First-principles data

(110) face of bare tantalum, ordered monolayer of the carboxylic acid C19H38O2 (R-COOH → RCOO* + ½ H2, R = octadecyl), coverage 3.72 molecules nm⁻², 2 per surface cell; rev-vdW-DF2 (remark: this kind of calculation missed its lab check; a carboxylate has bent over, and binds through its carbon too); adlayer thickness from the outermost atom of the uncoated surface to that of the adsorbates, disregarding hydrogen: 17.3 Å
TiO2 (anatase, (101) surface, no adsorbates), ordered monolayer of the carboxylic acid C9H18O2 (R-COOH → RCOO* + H*, R = octyl, H* on a surface anion), coverage 2.58 molecules nm⁻², 1 per surface cell; rev-vdW-DF2 (remark: this kind of calculation missed its lab check; such tilts were far too large); tilt angle of the tails relative to the surface normal: 64 deg
a-InGaZnO (In:Ga:Zn = 3:1:1), In atom (bonded to 6 O; 3.37 Å from the defect) at an O vacancy (charge +2; the missing O was bonded to 1 In and 2 Ga; nearest metals Ga at 2.0 Å, In at 2.1 Å, Ga at 2.3 Å, Zn at 2.7 Å and In at 3.4 Å); r2SCAN (remark: not checked against measurements; a learned potential made the glass; without the cell's charged background, about 0.2 eV higher per unit of positive charge; with the core hole its sign may differ); initial-state ΔBE(In 1s) vs. the In mean in the defect-free film: 0.00 eV; initial-state contribution to the In 1s binding energy shift, referenced to the same atom with no defect present: -0.03 eV
gaseous SnCl3(OSiH3), name: trichloro(siloxo)tin; ωB97M-V//ωB97X-D3(BJ) (remark: not checked against measurements; the ion is at best metastable); AIE: 10.53 eV
gaseous Zn(EtCp)2, name: bis(ethylcyclopentadienyl)zinc; ωB97X-D3(BJ); min. Zn-C distance (centre to ligand): 1.992 Å; longest Zn–C distance from the central atom to a ligand: 3.359 Å; EtCp-Zn-EtCp angle: 154 degrees
acid dissociation [InCl3(H2O)3] ⇌ [InCl3(OH)(H2O)2]⁻ + H⁺ in water; PBE0-D3(BJ)/SMD//B3LYP-D4 with 12 explicit outer waters (remark: the same calculation in ωB97M-V/SMD missed its lab check; the method's mean absolute error on like measurements is 2.2 log units); acid dissociation constant (pKa) at 25 °C: 3.3
α-cristobalite SiO2(101) with 4.9 single silanols per nm², Sn atom (in C6H20HfN3O3Sn; bonded to O and 3 N) of the adsorbed product of the step Hf-O-H* + Sn(NMe2)4 → Hf-O-Sn(NMe2)3* + HNMe2 (earlier: HfCl4 binds at O-H and loses Cl as HCl, then H2O replaces the grafted group's Cl with OH, releasing HCl (three times)), coverage 0.61 per nm²; HSE06 ΔSCF on r2SCAN+rVV10 geometries (remark: its lab check passed, but had no case like this; its calibration, in a metal, may not carry over; the product may have lower forms); Sn 3d5/2 BE (vs. E_vac of the adsorbate-free surface, one-point calibration to experiment): 492.52 eV
P substituting for W at the (114)[1-10] symmetric tilt grain boundary in C11b WSi2, substituting on the most open W site, one solute atom per 0.82 nm²; r2SCAN (remark: not checked against measurements; the solute relaxes over 1 Å off that site); segregation energy from substitutional solution in the WSi2 bulk (negative when the solute is bound): -2.50 eV
surface reaction SiCl3I(ads) → SiCl3(ads) + I(ads) on C49-TiSi2(021) with Si termination (lattice parameters a < c < b); rev-vdW-DF2 (remark: this method missed its lab check); forward activation barrier from the adsorbed reactant: 0.09 eV; transition-state energy referenced to the vapour-phase reactant: -0.34 eV
La2O3 in No. 164, A-type structure, in shear on (10-11) along [-12-10], other stresses relaxed; r2SCAN (remark: the indices depend on the axes' setting, which may be turned 180° about c from the usual one); min. phonon freq. (24.5% shear strain, small-supercell q-points, excl. Γ acoustic modes, imaginary if < 0): 1.20 THz
CuLuSb2 in No. 129, r2SCAN-relaxed structure; PBEsol; Sharvin conductance per unit area through the (001) plane: 0.235 ×10¹⁵ S/m²; Sharvin conductance per unit area through the (100) plane: 0.508 ×10¹⁵ S/m²; Sharvin conductance per unit area through the (110) plane: 0.450 ×10¹⁵ S/m²; Sharvin conductance per unit area through the (101) plane: 0.479 ×10¹⁵ S/m²; Sharvin conductance per unit area through the (111) plane: 0.438 ×10¹⁵ S/m²
AlHMe2 adsorbed on TiN(111), with a full layer of NH in the places of the next N, coverage 1.08 per nm², reacted: split into AlC2H6 (on N) and H (on N), 1 Al-H bond opened; vdW-DF2 (remark: not checked against measurements; an idealized termination; counts from the monomer, though the vapour can be largely dimers; other products may be lower); reaction energy for chemisorption from the gas, with reaction at the surface (negative = exothermic): -0.48 eV
interfacial W in the Mo(110)/N-TiN(111) coincidence interface (N-terminated TiN), solute replacing the most compressed Mo atom, one per 0.98 nm², 14:13 surface-cell coincidence, 0.8° rotation, strain on TiN 0.2% and -2.7%; r2SCAN (remark: not checked against measurements; an idealized interface, with no sites tried inside the TiN); segregation energy ΔE_seg from a bulk Mo substitutional site (negative if bound): 0.23 eV
H-precovered 4H-SiC(0001) surface with bilayer steps, bare only where the reaction needs open sites, reaction SiH2Cl2(g) → SiHCl2* + H* (dissociative adsorption; SiHCl2 goes to the C atom and H to the Si atom) at an atom of a step's edge and the lower terrace's nearest (bare C and bare Si), 2.62 nm² simulation cell; r2SCAN+rVV10 (remark: this method missed its lab check on barriers; a barrierless path may exist; a lower path may exist); forward reaction barrier from the adsorbed state: 0.05 eV; energy of the transition state above the separated reactants: -0.33 eV; activation energy of the reverse reaction: 2.93 eV; max(Ej − Ei) over all states i and later states j of the reaction path: 0.05 eV
ZnTe in No. 216, undissociated screw dislocation, Burgers vector 1/2⟨110⟩, line along ⟨110⟩, core structure: shuffle set, in the middle of a six-membered ring, dipole array with cores 21 Å apart; r2SCAN (remark: not checked against measurements); minimum bond angle in the dislocation core: 90 deg; upper limit of the bond-angle range at the core: 132 deg; minimum relative change in atomic Voronoi volume at the dislocation core, relative to bulk: -2.3 %; upper limit of the per-atom Voronoi volume change with respect to the perfect crystal, core region: 1.6 %
InGaZnO4 (amorphous, low density, 4.75 g/cm³), O atom (neighbours Zn at 1.91 Å (which has 3 O), In at 2.07 Å (5 O), In at 2.15 Å (3 O); 2.88 Å from the defect) at an O vacancy holding one H (charge 0; as H on metal; the missing O was bonded to 2 In, 1 Ga and 1 Zn; nearest metals Zn at 2.0 Å, Ga at 2.2 Å, In at 2.6 Å, In at 2.9 Å and Ga at 3.2 Å); r2SCAN (remark: not checked against measurements; a learned potential made the glass; this form is never the stable one in HSE06); A_iso(¹⁷O): -133 MHz; smallest-magnitude principal value of the ¹⁷O hyperfine tensor: -124 MHz; intermediate-magnitude ¹⁷O A-tensor principal component: -124 MHz; largest-magnitude principal value of the ¹⁷O hyperfine tensor: -151 MHz
InP(110) clean surface, reaction Hf(NMe2)4 → Hf(NMe2)3* + NMe2* (dissociative adsorption), 1.47 nm² simulation cell; ωB97M-V//r2SCAN+rVV10 (remark: not checked against measurements); E_ads before reaction (negative = bound): -2.28 eV; energy of the product relative to the separated reactants: -1.22 eV; reaction energy ΔE, separated reactants → product, at the most favorable site found: -1.65 eV
ordered Hf0.5Zr0.5O2 in No. 4, silicon substituting for zirconium (Si(Zr)), atomically ordered alloy; G₀W₀@r2SCAN + r2SCAN relaxation energies (remark: a charge may not be stable; the host's gap may be too narrow; not converged with the cell's size; not checked against measurements); E(-1/-2) - E_VBM: 5.08 eV
hydroxylated monoclinic ZrO2(-111), with 4.5 bridging OH per nm², N atom (bonded to O of the surface) of reacted NF3 (split into NO (with O from the slab, with no bond to the surface) and 3 × F (on Zr)), coverage 0.75 per nm²; r2SCAN+rVV10 (remark: other products may be lower); nitrogen–oxygen bond distance to the surface: 1.10 Å; perpendicular height above the outermost heavy atom of the adsorbate-free substrate: 1.4 Å
a-InGaZnO (In:Ga:Zn = 2:1:1), O atom (bonded to 4 In; 2.56 Å from the defect) at interstitial H (charge -1; as H on metal; nearest metals Ga at 1.9 Å, In at 2.0 Å, Zn at 2.5 Å, In at 3.0 Å and In at 3.1 Å); HSE06 on r2SCAN geometries (remark: such values missed their lab check; a learned potential made the glass; usually not the lowest form at this charge); ¹⁷O NMR quadrupolar coupling parameter C_Q: -1.32 MHz
bimolecular gas-phase addition step HCHO + MoO2Br2 → Mo(HCOO)(OH)Br2; CCSD(T)//ωB97X-D3(BJ) (remark: not checked against measurements; its basis overbinds saddles with such heavy atoms, so the barrier is probably too low); relative enthalpy ΔH of the singlet TS in step 2 of 2 at 298 K (separated reactants as zero): 198.6 kJ/mol
gaseous BMe2(OH)⁺, doublet, cation of: hydroxydimethylborane; ωB97X-D3(BJ); min. B-C distance (centre to ligand): 1.632 Å; longest B–C distance from the central atom to a ligand: 1.672 Å; d(B–O): 1.293 Å; angle between two B–C bonds: 104 deg; minimum C-B-O angle: 122 deg; largest carbon–boron–oxygen bond angle: 133 deg
GaAs:Te (F-43m, N_Te = 8.1×10²⁰ cm⁻³, 3.7% of As sites), neutral dopants in a periodic supercell, undoped r2SCAN lattice parameters, without SOC; r2SCAN (remark: not checked against measurements); band velocity at EF normalised to the undoped value after correction for band folding by the dopant array: 1; Bloch spectral weight of the unfolded band at the Fermi level EF: 98 %; projection of the band onto Te atoms at the Fermi surface: 2.7 %; host band weight on the substitution site before doping (at the Fermi surface): 1.4 %
the gas-phase reaction Ir(CO)3 → Ir(CO)2 + CO; a collision-limit estimate on r2SCAN-D4//PBE0-D3(BJ) (remark: not checked against measurements; spin-orbit coupling is treated only roughly); log10 of an upper bound on the high-pressure rate constant in s⁻¹ at 200 °C: -2.5; log10 of an upper bound on the high-pressure rate constant in s⁻¹ at 300 °C: 0.8; log10 of an upper bound on the high-pressure rate constant in s⁻¹ at 400 °C: 3.1